DFT results

B2 MgAg by DFT (PBEsol) → electronic density of states near the Fermi level (within about 0.2 eV) 0.285 states/eV per atom, Fermi velocity averaged over the Fermi surface 12.86 10⁵ m/s